Simulation summary

## intermetallic PdNi<sub>3</sub> (R-3m, No. 166)
DFT-PBEsol results
electronic density of states near the Fermi level (within about 0.2 eV): 1.620 states/eV per atom
average Fermi velocity: 2.543 10⁵ m/s
spin polarisation near the Fermi level: -76.09 %
G<sub>VRH</sub>: 93.22 GPa
Young's modulus (Voigt–Reuss–Hill average): 244.7 GPa
C11: 364.2 GPa

## intermetallic Fr<sub>3</sub>Bi, (110) surface slab, film thickness ~10 Å
DFT-r2SCAN results
remark: doubtful
electronic density of states near the Fermi level (within about 0.2 eV): 0.633 states/eV per atom

## CaLaPd2As2 (P-3m1), (11-20) surface, 8.6 Å film
vdW-DF3-opt1 results
electronic density of states near the Fermi level (within about 0.2 eV): 0.741 states/eV per atom

## intermetallic PdAuIn<sub>2</sub> (P-3m1, No. 164)
DFT-r2SCAN results
electronic density of states near the Fermi level (within about 0.2 eV): 0.403 states/eV per atom
average Fermi velocity: 9.524 10⁵ m/s